r²SCAN+rVV10 with HSE06 band edges predicts that I4/mmm Ba2ZrO4(001) on F-43m ScPdSb(100) has a valence-band edge of Ba₂ZrO₄ above that of ScPdSb of -2.45 eV and a conduction-band edge of Ba₂ZrO₄ above that of ScPdSb of 1.76 eV.